Q: What does r2SCAN give for YScTa2O8 in P2?
A: The length of lattice vector a is 4.973 Å, the b lattice parameter is 5.685 Å, the lattice constant c is 5.201 Å, the calculated density is 7.054 g/cm³, the average nearest-neighbor distance ⟨dNN⟩ is 1.968 Å and the conventional unit-cell parameter β is 93.25 deg.

Task: estimate the HSE06 result for HfZrSiGeO₈ in P2.
Answer: calculated E_gap 4.93 eV

Task: estimate the PBEsol result for Co substituting for Cu in Al2MnCu in P4/mmm (1 in 8).
Answer: total spin moment ms of the cell 16.25 μ_B and maximum spin magnetic moment on a single atom 2.145 μ_B

Q: What does PBE give for a neutral Si-on-Ge antisite (next to 4 Ge) in Ge3Si7 in R3m (40-atom cell, Si-rich) (remark: doubtful: it includes the strain energy of another functional's geometry)?
A: The ΔEf is 0.01 eV.